{"formula": "NiPoF6", "sg": "I4/m", "xc": "r2SCAN+U", "formation energy [eV/atom]": -2.29}
{"formula": "CsLiWO4", "sg": "I-4", "xc": "r²SCAN", "formation energy [eV/atom]": -2.35}
{"formula": "SiO2N", "sg": "R-3", "xc": "r²SCAN", "formation energy [eV/atom]": -2.26}
{"formula": "AuF3", "sg": "Cmcm", "xc": "r2SCAN+rVV10", "formation energy [eV/atom]": -0.93, "observed": "AuF3 (P6122): formation enthalpy -363.6 kJ/mol (single crystal, 298 K)"}